Simulation summary

We ran r2SCAN meta-GGA on WTa2Ge3Si3 (C2, No. 5) and found that its unit cell dimension a is 4.808 Å, its unit-cell edge length b is 8.411 Å and its cell parameter along the c axis is 6.616 Å.
When Bi3TlCs4 (Pmm2, No. 25) is calculated with r2SCAN meta-GGA, the unit cell dimension a is 4.853 Å, the unit-cell edge length b is 6.068 Å and the cell parameter along the c axis is 14.14 Å.
When MoNa2Cl5F (Cm, No. 8) is calculated with DFT (PBEsol), the net magnetic moment μ is 0.22 μB per atom.
We ran r2SCAN meta-GGA on the point defect Li_Zn in ZnRh3 (I4/mmm, No. 139) (1 in 8) and found that its unit cell dimension a is 3.781 Å, its cell parameter along the c axis is 7.571 Å, its average distance from the dopant site to its 12 nearest neighbors is 2.663 Å and its ΔV/V (per-atom volumes) is -0.416 %.